Simulation summary

TiGe, (001)-oriented film, ≈9 Å thick, Ti → Hf substitution at the outermost Ti sites
functional: DFT-PBEsol
work function φ: 3.77 eV

TaRu2Fe (Fm-3m), (110) surface, 4.3 Å film
functional: DFT (LDA)
work function φ: 4.58 eV

Sr2Ca2SbBiO (I4mm), (100) slab, d_slab = 11.9 Å
functional: DFT (LDA)
work function φ: 3.32 eV

Pt2PdIn4, (10-11)-oriented film, about 7 Å thick, orientation given in the ordered crystal's axes, with aluminum in place of the outermost indium
functional: WC
work function φ: 4.51 eV